Simulation summary

r2SCAN with a full core hole run on amorphous oxide with a metal composition of In:Ga:Zn = 5:1:3, O atom (of a hydroxyl; neighbours Ga at 1.97 Å (which has 4 O), In at 2.16 Å (5 O), Zn at 2.35 Å (5 O); H at 0.994 Å; 0.99 Å from the defect) at interstitial H (charge +1; as a hydroxyl; nearest metals Ga at 2.3 Å, In at 2.5 Å, Ga at 2.8 Å, In at 2.9 Å and Zn at 3.0 Å), 1 eV broadening, energy scale calibrated to ZnO's measured peak (remark: not checked against measurements; a learned potential made the glass; includes a lasting rearrangement of the glass) finished: peak absorption cross section at the oxygen K edge (1st peak out of 2) = 1.31 Mb, O K-edge absorption cross section at the 2nd of 2 peaks = 1.05 Mb
PBEsol (partly with r2SCAN force constants) + T-matrix and Boltzmann transport run on MgO (Fm-3m), interstitial P, charge -1, no free-carrier scattering, 1e20 defects/cm³, 300 K, relaxation-time approximation (remark: the same calculation in r2SCAN missed its lab check on dopants that give free carriers; the defect's scattering is probably a little low) finished: upper cutoff frequency for 50% of the cumulative phonon thermal conductivity = 5.9 THz, Λ_ph at 50% cumulative κ_ph = 21 nm
rev-vdW-DF2 run on unmodified molybdenum (110), ordered monolayer of the carboxylic acid C13H10O2 (R-COOH → RCOO* + ½ H2, R = biphenyl-4-yl), 3.58 molecules per nm², 1 per cell (remark: a carboxylate has bent over, and binds through its carbon too) finished: mean count of surface attachment bonds = 8 per molecule
DD-PBE0 on HSE06 geometries run on monoclinic ZrO₂, complex formed by an Y dopant on a Zr site and a F dopant on an O site (Y_Zr–F_O), charge -1, spin 1/2, on the O site with 3 Zr at a mean 2.09 Å, about C1 symmetry, nucleus: Zr with 7 O at 2.05 to 2.30 Å, 3.31 Å from the atom with the most spin (remark: hardly checked against measurements for such a metal; much of the isotropic part may be the PAW potential's error; the isotropic part is numerically unsure by about 3 MHz; the orbital term is left out, and may be large; the isotropic part lacks core polarization) finished: ⁹¹Zr Fermi contact term A_iso = 13.4 MHz
harmonic transition-state theory on optB88-vdW//rev-vdW-DF2 run on reaction Al(Me-amd)I* → AlI* + Me-amd* on Al/Cu-terminated θ-CuAl2(101), Me-amd: N,N'-dimethylacetamidinate (remark: the same calculation in rev-vdW-DF2 missed its lab check on barriers) finished: 200 °C forward rate constant, log10(k/s⁻¹) = 3.7, 300 °C forward rate constant, log10(k/s⁻¹) = 5.1, 400 °C forward rate constant, log10(k/s⁻¹) = 6.1, log₁₀(k_−1/s⁻¹), reverse step, per site with θ = 1 for each reacting adsorbate, T = 300 °C = 8.7
RPBE on rescaled rev-vdW-DF2 geometries run on adsorbed F atom on the Rh(110) surface, 1.6 F atoms/nm², most stable site (remark: the same calculation in rev-vdW-DF2 missed its lab check on pure metals) finished: E_ads(F) with μ_F = E(HF, g) − ½ E(H₂, g), negative if exothermic = 0.00 eV
DFT-r2SCAN run on diffusion of S along the (112̄4)[11̄00] symmetric tilt GB in hcp Ru (remark: this method missed its lab check) finished: segregation energy relative to the most stable site in bulk Ru (negative = favourable) = -2.37 eV
rev-vdW-DF2 run on Si₃H₈ adsorbed on a silicon-terminated TaSi₂(101̄2) slab precovered with 15.7 fluorine atoms per nm², 1.53 nm² cell (remark: this method missed its lab check on clean surfaces; the surface itself rearranges; the layer rearranges into a lower form than its reference; an adsorbed state may be short-lived; it may split as it lands; the layer has a lower arrangement that the search missed; the search may have missed a lower arrangement of the layer; may include a further rebuilding of the surface; the clean surface was searched harder than the layer; it binds differently on the clean surface) finished: shift in adsorption energy vs. the clean surface (positive if weaker) = 0.70 eV
ωB97M-V//ωB97X-D3(BJ) (ωB97X-V for some structures) run on gas-phase ligand exchange Ru(acac)2(CO)2 + AlCl3 → Ru(acac)Cl(CO)2 + Al(acac)Cl2, acac: acetylacetonate finished: Eckart tunnelling factor κ at 100 °C for the highest TS = 1, Eckart tunnelling factor κ at 200 °C for the highest TS = 1, Eckart tunnelling factor κ at 300 °C for the highest TS = 1, Eckart tunnelling factor κ at 400 °C for the highest TS = 1
optB88-vdW//rev-vdW-DF2 run on reaction Ti(N(CH3)2)3(Cp)* → Ti(N(CH3)2)2(Cp)* + N(CH3)2* on Si-terminated TiSi(210) (axes b < c < a) (remark: this method puts whole depositions too far uphill) finished: ΔE of reaction with adsorbates at infinite separation = -1.32 eV
transition-state theory on RPBE run on a single Zn adatom at a close-packed step of Ni(100) (remark: the same calculation in r2SCAN+rVV10 missed its lab check on barriers) finished: per-path rate constant for interlayer hopping down the step at 25 °C = 53000 s⁻¹, per-path rate constant for interlayer hopping down the step at 100 °C = 2.1e+06 s⁻¹, per-path rate constant for interlayer hopping down the step at 250 °C = 1.3e+08 s⁻¹, per-path rate constant for interlayer hopping down the step at 400 °C = 1.4e+09 s⁻¹
r2SCAN + Landauer transport run on P substituting for Ru at the Σ9 (221)[1-10] symmetric tilt grain boundary in CsCl-type RuAl, 1.25 solute atoms per nm² (remark: this method missed its lab check on pure metals' clean boundaries; may not be converged) finished: solute-induced increase in specific grain boundary resistance = 0.274 fΩ m², resistance-area product = 1.12 fΩ m², mean electron reflectivity = 60.8 %, Landauer conductance divided by cross-sectional area = 0.5404 ×10¹⁵ S/m²
r2SCAN+rVV10 run on non-crystalline Ta₂O₅, reaction Ta-O + HCl → Ta-Cl + H-O of one molecule with one Ta-O bond, at one 2.01 Å bond picked for a low transition state, with the attacked Ta bonded to 5 O, and the leaving O to 3 Ta at angles of 100° and 141° to the bond (remark: this method missed its lab check on reaction energies; a learned potential made the glass; the search is unsure in glasses with a metal; the attacked bond doesn't fully break) finished: energy of the product minus that of the free molecule plus the empty glass = 0.08 eV
PBEsol (partly with r2SCAN force constants) + T-matrix and Boltzmann transport run on monoclinic HfO₂ (P2₁/c), F interstitial defect (Fᵢ), charge -1, no free-carrier scattering, 1e20 defects/cm³, averaged over directions (remark: the same calculation in r2SCAN missed its lab check on dopants that give free carriers; the defect's scattering is probably a little low; the host's anharmonic force constants fit less well than usual) finished: lattice thermal conductivity κ_L at 200 K = 15.7 W/(m·K), lattice thermal conductivity κ_L at 400 K = 8.17 W/(m·K), lattice thermal conductivity κ_L at 600 K = 5.73 W/(m·K)
rev-vdW-DF2 run on subsurface F_i in Nb(110), 1.6 F atoms/nm², most stable site 2.15 to 4.3 Å deep (remark: this method missed its lab check on pure metals) finished: energy of absorption per F atom from HF gas, releasing ½ H₂ gas (negative for exothermic uptake) = 0.81 eV, ΔE relative to on-surface F = 2.85 eV
RPBE run on diffusive transport of hydrogen along the Σ5[001](310) symmetric tilt GB in tungsten (bcc) (remark: the same calculation in r2SCAN missed its lab check) finished: segregation energy relative to the most stable site in bulk W (negative = favourable) = -1.00 eV
RPBE run on C adatom on the hollow site with a dangling bond and three Si back-bonds, near the SiO₂ interface on polar 4H-SiC faces (model 3), 0.5 Å into the amorphous SiO2 from interface 1, the Si face, (0001), of 4H-SiC against SiO2, total charge 0, reaction: C• + H2 → C-H + H (remark: one path at one site in one model; the same calculation in HSE06 missed its lab check) finished: ΔE of reaction, isolated reactants to isolated products = 0.06 eV
HSE06 on r2SCAN geometries run on non-crystalline Ga-Zn oxide of metal composition Ga:Zn = 2:1, Zn atom (bonded to 4 O; 3.73 Å from the defect) at interstitial H (charge -1; as H on metal; nearest metals Ga at 1.6 Å, Ga at 2.7 Å, Zn at 2.8 Å, Zn at 3.0 Å and Ga at 3.0 Å) (remark: such values missed their lab check; a learned potential made the glass; usually not the lowest form at this charge; includes a lasting rearrangement of the glass) finished: ⁶⁷Zn quadrupole coupling C_Q (eQV_zz/h) = 23.4 MHz
TASK run on interstitial O near the interface of amorphous Al2O3 on amorphous In3GaZn2O8, 2.9 Å into the amorphous Al2O3 from interface 2, bonded to 2 Al + 1 In at charge +2, bonded to 2 Al + 1 Zn at charge -2 (remark: one site in one model; one charge is only metastable; the glass itself may hold the carrier; includes a wider rearrangement of the stack; the defect moves or rebonds away from this site; its depth differs with its charge; the same calculation in HSE06 missed its lab check) finished: E_t − E_v (+2/+1), a-In₃GaZn₂O₈ = -0.41 eV
r2SCAN on r2SCAN+rVV10 geometries run on unsupported 12-cation-layer (101) slab cleaved from ferroelectric o-Hf₀.₅Zr₀.₅O₂ (Pca21), polar axis c, Hf and Zr in alternate planes, 1×2 cell, with 1 × (O²⁻ added on the positive face and O²⁻ taken off on the negative face) per 74 Å² cell (remark: not checked against measurements) finished: vacuum level difference between the polar faces (positive minus negative) = 0.66 eV
PBEsol on HSE06 geometries run on alpha-quartz SiO2 (P3221), Zr on Si's site next to interstitial F, charge 0, spin 1/2, about C1 symmetry, nucleus: Si with 4 O at 1.60 to 1.67 Å, 1.67 Å from the atom with the most spin finished: atomic spin population (Voronoi partitioning) = -0.008 electrons
DFT-PBEsol run on Ge(100)-2×1 saturated with one SH and one H per dimer (SH groups aligned on one side of the row), band of the S-H stretch of weakly hydrogen-bonded SH bonded to Ge (2 modes per cell) at the reacting site before the step S-H* + MoO2Cl2 → S-MoO2Cl* + HCl, 1.3 nm² cell finished: mean internuclear distance r of the bonds taking part in the stretch = 1.365 Å
PBEsol on HSE06 geometries run on w-AlN, complex formed by a N self-interstitial and a Sc dopant on an Al site (Nᵢ–Sc_Al), charge +2, spin 1/2, about Cs symmetry, nucleus: N with 4 Al at 1.84 to 1.91 Å, 3.02 Å from the atom with the most spin, mean of 2 alike finished: ¹⁴N isotropic hyperfine coupling constant = 2.05 MHz, ¹⁴N dipolar HFCC A_dip (A∥ = A_iso + 2A_dip) = 1.07 MHz, atomic spin population (Voronoi partitioning) = 0.019 electrons
DFT-r2SCAN run on amorphous InGaZnO₄ (a-InGaZnO₄), Ga atom (neighbours O at 1.77, 1.83 and 1.88 Å; nearest metal In at 2.85 Å; 2.5 Å from the defect) at an O vacancy holding one H (charge 0; as H on metal; the missing O was bonded to 1 In, 1 Ga and 2 Zn; nearest metals Zn at 2.0 Å, Zn at 2.0 Å, Ga at 2.5 Å, In at 2.6 Å and Ga at 3.3 Å) (remark: a learned potential made the glass; this form is never the stable one in HSE06) finished: spin-up minus spin-down s-electron count in the atomic PAW sphere = 0.022 electrons, l = 1 projected spin population in the atom's PAW augmentation sphere = 0.046 electrons, n_d↑ − n_d↓ in the atom's PAW sphere = 0.018 electrons